Simulation summary

tetragonal Zn<sub>2</sub>Rh<sub>2</sub>Y(101) surface [P4/mbm], 11.2 Å thick film
functional: r2SCAN+D3(BJ)-ATM
vacuum work function: 3.4 eV

MnBiNbO5 [P1], Cd substituting for Bi, 1 in 4
functional: HSE06
doped-site bond distance d<sub>avg</sub>, averaged over the 5 nearest neighbours: 2.254 Å

SnTaO3 [C2], (100) surface, 10.3 Å film
functional: HSE12
calculated band-gap energy: 1.5 eV

orthorhombic SnCuMgS<sub>4</sub> [Imma], Mg-site Zn (ZnMg), 1 of 4 replaced
functional: PBEsol
density of states within about 0.4 eV of the Fermi energy: 0.605 states/eV per atom